Calculated properties

Task: estimate the r2SCAN result for a self-trapped hole (STH) in MgN2Zr in I4_1/amd (remark: no self-trapped carrier was found).
Answer: self-trapping energy 0.00 eV

Q: What does r2SCAN with HSE06 band edges give for a Pb-on-Zr antisite defect in orthorhombic O3PbZr?
A: The emission FWHM at room temperature for electron capture in charge state -1 is 0.65 eV.

Q: What does HSE06 give for the (11-20) surface of LiNbO3-type ZnSnO3 in R3c (ending in O over O and O, from the bulk band edges)?
A: The ionization potential (IP) is 8.7 eV.

Q: What does r2SCAN with HSE06 band edges give for substitutional Zn on the Cu site in tetragonal chalcocite (Cu2S)?
A: The E(0/+) - E_VBM is 1.72 eV and the E_CBM - E(0/+) is 0.02 eV.

Q: What does r2SCAN give for Co2FeGe2(1 0 0) surface in Pmma (top layer a half layer of CoGe2, then FeCo)?
A: The work function φ is 4.5 eV.

Task: estimate the r2SCAN+U result for brownmillerite GaMnO5Sr2(1 1 0) surface (top layer a half layer of Mn, then SrO).
Answer: on-site magnetic moment μ of the outermost Mn atoms 3.68 μB

Task: estimate the r2SCAN+rVV10 with HSE06 band edges result for substitutional Te on the I site in Ba3I2S4 in C2/c.
Answer: emission FWHM at room temperature for electron capture in charge state 0 0.49 eV

Q: What does r2SCAN give for a random alloy of Lu0.75Gd1.25O3 in Ia-3?
A: The average volume per atom is 15 Å^3/atom.